Simulation summary

solid Pb(C14H23)2 (C14H23 has SMILES CC(C)c1cc(C(C)C)c(C(C)C)[cH-]1) (molecular crystal, space group P-1, 1 formula unit per primitive cell) was studied in rev-vdW-DF2, where its mean Pb–C bond distance equals 2.782 Å, its closest intermolecular H···H contact equals 2.20 Å, its minimum intermolecular C–H distance equals 2.79 Å and its closest intermolecular C···C contact equals 3.63 Å.